First-principles data

| Compound | Space group | Case | measured | Method | Remark | Result |
|---|---|---|---|---|---|---|
| CsCdP | P6_3/mmc | - | - | MPB, on r²SCAN with the gap of HSE06 | - | minimum center-to-center spacing of two waveguides at a wavelength of 1550 nm 1102 nm |
| Th2Cu2Sn | P4/mbm | (221) surface | - | r2SCAN | - | surface energy γ 1.26 J/m² |
| Pr2CF2 | P-3m1 | - | - | HSE06+D3 | 4f levels left out | calculated minimum vertical gap between the valence and conduction bands 1.54 eV |
| monoclinic indium germanate | - | - | band gap 4.43 eV | r²SCANh | - | calculated band gap 3.72 eV |
| Y3InS6 | Cmc2_1 | - | - | r2SCAN | - | r2SCAN Boltzmann-transport lattice thermal conductivity κl along the best-conducting direction at 300 K 3.37 W m⁻¹ K⁻¹ |
| Hf2Pt3Zn | P4mm | (111) face | - | r2SCAN | - | surface energy γ 1.71 J/m² |
| K2Ni3Se4 | Fddd | temperature: 600, bands: hse06, doping: 19 | - | Boltzmann transport at a constant relaxation time (r²SCAN's bands fitted to HSE06's, with spin-orbit coupling) | - | S (p = 10¹⁹ cm⁻³, T = 600 K, constant τ) 473 μV K⁻¹; hole conductivity effective mass at 600 K and a carrier concentration of 10¹⁹ cm⁻³ 0.92 m₀; p-type complexity factor Nv*K* at 600 K and p = 10¹⁹ cm⁻³ 3.1; p-type PF_max (600 K, τ = 10 fs) 30.7 μW/(cm K²); best-axis power factor S²σ at optimal hole doping at 600 K for a relaxation time of 10 fs 46.8 μW/(cm K²); best-to-worst-axis S²σ ratio at 600 K, at the hole concentration that maximizes the best-axis S²σ 318.8 |
| pyrochlore yttrium dititanate | - | gap: HSE06, wavelength: 589, thickness: 500 | - | r²SCAN with independent particles and HSE06's gap, at 589 nm | - | index of refraction at λ = 589 nm (if hν is below the direct bandgap) 2.24; Δn at 589 nm (for hν < direct Eg) 0.000 |
| Sc3NbP2 | Pmc2_1 | - | - | r2SCAN | - | shear modulus 69 GPa; tensile modulus 174 GPa |
| CaNi2Ge2 | I4/mmm | (001) face, spin-restricted | - | r2SCAN | - | vacuum work function 2.39 eV |
| CaY2BeO5 | Pna2_1 | - | - | HSE06 | - | largest principal value of the lattice thermal conductivity tensor at 300 K (HSE06, phonon BTE) 2.31 W m⁻¹ K⁻¹ |
| Ti2NbAl5 | P4/mmm | - | - | r2SCAN | - | density ρ 4.23 g/cc; E_hull (compound itself excluded from the hull) 37 meV atom⁻¹; cohesive energy 4.65 eV atom⁻¹; DOS(EF) 0.41 per eV per atom |
| Rb2BaNb2O7 | Fmm2 | - | - | r2SCAN | - | magnetization M 0.00 μ_B/atom |
| Sr2Ti6O11N2 | C2/m | - | - | r²SCANh | - | calculated band gap 3.28 eV |
| CaBe2As2 | P-3m1 | temperature: 300, mass of: Ca, mass: 24.3 | - | Boltzmann equation in r²SCAN, with Ca's mass set to 24.3 | - | orientation-averaged phonon thermal conductivity at 300 K from the Boltzmann transport equation using r²SCAN and a modified mass for one element 23.27 W m⁻¹ K⁻¹; lattice thermal conductivity along the most conductive direction at 300 K (BTE, r2SCAN, atomic mass of one element changed) 27.56 W m⁻¹ K⁻¹; lowest directional κL at 300 K (r2SCAN, phonon BTE, mass of one element altered) 14.69 W m⁻¹ K⁻¹; lattice thermal conductivity anisotropy κ_max/κ_min at 300 K with one element's mass changed (BTE, r2SCAN) 1.88; mean phonon thermal conductivity of the isotopically pure crystal at 300 K from the Boltzmann transport equation in r2SCAN, with the mass of one element altered 23.38 W m⁻¹ K⁻¹; mean phonon Γ/ω at 300 K (r2SCAN BTE, atomic mass of one species altered) 0.68 % |
| Na2CuO2 | Cmc2_1 | - | - | r²SCAN+DMFT at 600 K with no U on the anions, paramagnetic, from the conductivity under 0.5 eV | as a metal, which may be false | DMFT plasma frequency from the optical conductivity below 0.5 eV 2.12 eV |